Within r²SCAN, LaNiRhAs2 (P4/nmm) is found to have a N_5d(E_F) of La in states/(eV·La atom) of 0.23, a N_4f(E_F) of La in states/(eV·La atom) of 0.046, a N_3d(E_F) of Ni in states/(eV·Ni atom) of 0.19, a N_4d(E_F) of Rh in states/(eV·Rh atom) of 0.53, a N_4s(E_F) of As in states/(eV·As atom) of 0.015 and a N_4p(E_F) of As in states/(eV·As atom) of 0.15.
Sr3PdGa2 (Pnma, no. 62) was studied in r²SCAN, where its N_4d(E_F) of Sr in states/(eV·Sr atom) equals 0.54, its N_4d(E_F) of Pd in states/(eV·Pd atom) equals 0.24, its N_4s(E_F) of Ga in states/(eV·Ga atom) equals 0.022 and its N_4p(E_F) of Ga in states/(eV·Ga atom) equals 1.25.
Nb5Ge3 (I4/mcm) was studied in r²SCAN, where its N_4d(E_F) of Nb in states/(eV·Nb atom) equals 0.60, its N_4s(E_F) of Ge in states/(eV·Ge atom) equals 0.012 and its N_4p(E_F) of Ge in states/(eV·Ge atom) equals 0.11.
RhGaGe2 (Cmcm) was studied in r²SCAN, where its N_4d(E_F) of Rh in states/(eV·Rh atom) equals 0.27, its N_4s(E_F) of Ga in states/(eV·Ga atom) equals 0.024, its N_4p(E_F) of Ga in states/(eV·Ga atom) equals 0.11, its N_4s(E_F) of Ge in states/(eV·Ge atom) equals 0.097 and its N_4p(E_F) of Ge in states/(eV·Ge atom) equals 0.098.
KRhHfS3 (P2_1/m, no. 11) was studied in r²SCAN, where its N_4d(E_F) of Rh in states/(eV·Rh atom) equals 0.96, its N_5d(E_F) of Hf in states/(eV·Hf atom) equals 0.14 and its N_3p(E_F) of S in states/(eV·S atom) equals 0.17.
Mn6AlGe (Pm-3, no. 200) was studied in r²SCAN, where its N_3d(E_F) of Mn in states/(eV·Mn atom) equals 0.55, its N_3p(E_F) of Al in states/(eV·Al atom) equals 0.21, its N_4s(E_F) of Ge in states/(eV·Ge atom) equals 0.012 and its N_4p(E_F) of Ge in states/(eV·Ge atom) equals 0.23.
Within r²SCAN, ScPtZn3 (P21/m) is found to have a N_3d(E_F) of Sc in states/(eV·Sc atom) of 0.48, a N_5d(E_F) of Pt in states/(eV·Pt atom) of 0.11 and a N_3d(E_F) of Zn in states/(eV·Zn atom) of 0.005.
La2NiPt4As3 (P-4m2, no. 115) was studied in r²SCAN, where its N_5d(E_F) of La in states/(eV·La atom) equals 0.54, its N_4f(E_F) of La in states/(eV·La atom) equals 0.096, its N_3d(E_F) of Ni in states/(eV·Ni atom) equals 1.63, its N_5d(E_F) of Pt in states/(eV·Pt atom) equals 0.44, its N_4s(E_F) of As in states/(eV·As atom) equals 0.037 and its N_4p(E_F) of As in states/(eV·As atom) equals 0.35.
Ga12Al6Ge (R-3, no. 148) was studied in r²SCAN, where its N_4s(E_F) of Ga in states/(eV·Ga atom) equals 0.10, its N_4p(E_F) of Ga in states/(eV·Ga atom) equals 0.28, its N_3p(E_F) of Al in states/(eV·Al atom) equals 0.20, its N_4s(E_F) of Ge in states/(eV·Ge atom) equals 0.088 and its N_4p(E_F) of Ge in states/(eV·Ge atom) equals 0.31.
Y2Cu2B2CN (P4mm, no. 99) was studied in r²SCAN, where its N_4d(E_F) of Y in states/(eV·Y atom) equals 0.29, its N_3d(E_F) of Cu in states/(eV·Cu atom) equals 0.10, its N_2p(E_F) of B in states/(eV·B atom) equals 0.27, its N_2p(E_F) of C in states/(eV·C atom) equals 0.13 and its N_2p(E_F) of N in states/(eV·N atom) equals 0.10.
Pd8In2Ga (Immm, no. 71) was studied in r²SCAN, where its N_4d(E_F) of Pd in states/(eV·Pd atom) equals 0.20, its N_5s(E_F) of In in states/(eV·In atom) equals 0.063, its N_5p(E_F) of In in states/(eV·In atom) equals 0.32, its N_4s(E_F) of Ga in states/(eV·Ga atom) equals 0.056 and its N_4p(E_F) of Ga in states/(eV·Ga atom) equals 0.33.
Within r²SCAN, Sc3ZrIr4 (R-3m, no. 166) is found to have a N_3d(E_F) of Sc in states/(eV·Sc atom) of 0.24, a N_4d(E_F) of Zr in states/(eV·Zr atom) of 0.38 and a N_5d(E_F) of Ir in states/(eV·Ir atom) of 0.47.
Within r²SCAN, Mg8Pt2In (C2/m) is found to have a N_5d(E_F) of Pt in states/(eV·Pt atom) of 0.091, a N_5s(E_F) of In in states/(eV·In atom) of 0.060 and a N_5p(E_F) of In in states/(eV·In atom) of 0.60.
Within r²SCAN, IrGa2Al (Cmcm, no. 63) is found to have a N_5d(E_F) of Ir in states/(eV·Ir atom) of 0.32, a N_4s(E_F) of Ga in states/(eV·Ga atom) of 0.036, a N_4p(E_F) of Ga in states/(eV·Ga atom) of 0.28 and a N_3p(E_F) of Al in states/(eV·Al atom) of 0.17.
AgInCr4Te8 (F-43m) was studied in r2SCAN+rVV10, where its N_4d(E_F) of Ag in states/(eV·Ag atom) equals 0.012, its N_5s(E_F) of In in states/(eV·In atom) equals 0.011, its N_5p(E_F) of In in states/(eV·In atom) equals 0.008, its N_3d(E_F) of Cr in states/(eV·Cr atom) equals 0.011, its N_5s(E_F) of Te in states/(eV·Te atom) equals 0.001 and its N_5p(E_F) of Te in states/(eV·Te atom) equals 0.045.
Within r²SCAN, ScHf3Al8 (R3m, no. 160) is found to have a N_3d(E_F) of Sc in states/(eV·Sc atom) of 0.79, a N_5d(E_F) of Hf in states/(eV·Hf atom) of 0.91 and a N_3p(E_F) of Al in states/(eV·Al atom) of 0.046.
Within r²SCAN, Y8Sn5Sb (I-4, no. 82) is found to have a N_4d(E_F) of Y in states/(eV·Y atom) of 1.04, a N_5s(E_F) of Sn in states/(eV·Sn atom) of 0.007, a N_5p(E_F) of Sn in states/(eV·Sn atom) of 0.068, a N_5s(E_F) of Sb in states/(eV·Sb atom) of 0.007 and a N_5p(E_F) of Sb in states/(eV·Sb atom) of 0.051.
RbNp2Cl8 (P-1) was studied in r2SCAN+U, where its N_6d(E_F) of Np in states/(eV·Np atom) equals 0.026, its N_5f(E_F) of Np in states/(eV·Np atom) equals 2.22 and its N_3p(E_F) of Cl in states/(eV·Cl atom) equals 0.051.
Within r²SCAN, TiNb2Al2 (P4/mbm, no. 127) is found to have a N_3d(E_F) of Ti in states/(eV·Ti atom) of 0.99, a N_4d(E_F) of Nb in states/(eV·Nb atom) of 1.00 and a N_3p(E_F) of Al in states/(eV·Al atom) of 0.097.
Hf4AlC2Bi (P-6m2) was studied in r²SCAN, where its N_5d(E_F) of Hf in states/(eV·Hf atom) equals 0.35, its N_3p(E_F) of Al in states/(eV·Al atom) equals 0.12, its N_2p(E_F) of C in states/(eV·C atom) equals 0.040, its N_6s(E_F) of Bi in states/(eV·Bi atom) equals 0.019 and its N_6p(E_F) of Bi in states/(eV·Bi atom) equals 0.36.
Within r2SCAN+rVV10, BaSnAsO (P6_3mc, no. 186) is found to have a N_5d(E_F) of Ba in states/(eV·Ba atom) of 0.097, a N_5s(E_F) of Sn in states/(eV·Sn atom) of 0.22, a N_5p(E_F) of Sn in states/(eV·Sn atom) of 0.27, a N_4s(E_F) of As in states/(eV·As atom) of 0.10, a N_4p(E_F) of As in states/(eV·As atom) of 0.36 and a N_2p(E_F) of O in states/(eV·O atom) of 0.054.
Within r²SCAN, Ni2CuZn3 (P4/mmm, no. 123) is found to have a N_3d(E_F) of Ni in states/(eV·Ni atom) of 0.47, a N_3d(E_F) of Cu in states/(eV·Cu atom) of 0.077 and a N_3d(E_F) of Zn in states/(eV·Zn atom) of 0.009.
Within r²SCAN, Ta4Nb3Sn (P4/mmm, no. 123) is found to have a N_5d(E_F) of Ta in states/(eV·Ta atom) of 0.96, a N_4d(E_F) of Nb in states/(eV·Nb atom) of 0.90, a N_5s(E_F) of Sn in states/(eV·Sn atom) of 0.074 and a N_5p(E_F) of Sn in states/(eV·Sn atom) of 0.21.
Ba2Pd6ZnIn (R-3, no. 148) was studied in r²SCAN, where its N_5d(E_F) of Ba in states/(eV·Ba atom) equals 0.31, its N_4d(E_F) of Pd in states/(eV·Pd atom) equals 0.28, its N_3d(E_F) of Zn in states/(eV·Zn atom) equals 0.014, its N_5s(E_F) of In in states/(eV·In atom) equals 0.081 and its N_5p(E_F) of In in states/(eV·In atom) equals 0.69.